With B3LYP-D4/C-PCM with no outer waters, we obtain for [WO₂F₄]³⁻(aq) (distorted octahedral, S = 1/2) a ZPE correction of 30.0 kJ mol⁻¹ and a tungsten coordination number (CN) of 6.